Cs2LaTbS4 (P2/m) | r2SCAN+rVV10 | electron density of states mass 1.1 m_e | effective density of conduction states at 300 K 2.8e+19 per cm³ | distance to the next conduction band 0.00 eV | hole mass 1.3 m_e | hole density of states mass 1.9 m_e | effective density of valence states at 300 K 6.5e+19 per cm³
orthorhombic TaTe$_{2}$ (tantalum ditelluride) (Fmm2) | r2SCAN+rVV10 | log moment slope with log volume 1.37 | hydrostatic bulk modulus 28.5 GPa
orthorhombic CrMn$_{2}$B$_{6}$ (Immm) | r2SCAN (remark: metallic, and in good metals electrons carry most of the heat) | bulk over shear modulus 1.34 | longitudinal sound speed 10.7 km/s | transverse sound speed 6.57 km/s | mean sound speed 7.25 km/s | Debye temperature 1111 K | minimum lattice thermal conductivity 3.5 W/(m K)
NiCu7 (Fm-3m) | r2SCAN | interband ε2 (3 eV) 7.9 | interband ε2 (5 eV) 5.8
monoclinic K$_{3}$Bi$_{2}$(AsO$_{4}$)$_{3}$ (C2/c) | r2SCAN shifted to the HSE06 gap | onset of direct absorption at 1 per μm 4.99 eV | computed onset above band gap 0.04 eV | onset of direct absorption at 10 per μm 5.34 eV | direct absorption at 589 nm 0.00 per μm | efficiency of an ideal solar cell 0.5 μm thick by direct absorption 0.0 %
tetragonal V$_{7}$Mo$_{3}$Cr$_{2}$ (I4/mmm) | r2SCAN | unscreened plasma energy of free electrons 5.09 eV | least unscreened plasma energy over polarisations 3.75 eV | lowest plasmon 10.84 eV | sunlight absorbed by an opaque piece 36 % | daylight through a 10 nm film 15 % | width of hyperbolic range 0.00 eV
tetragonal Li$_{2}$InCrO$_{4}$ (I$\bar{4}$m2) | r2SCAN+U | computed least direct gap 2.82 eV
monoclinic Tl$_{3}$Tm$_{2}$ScTe$_{6}$ (C2/m) | r2SCAN+rVV10 (remark: 4f levels left out) | energy above hull 2 meV/atom | density 7.49 g/cm³ | formation energy with spin-orbit coupling -1.126 eV/atom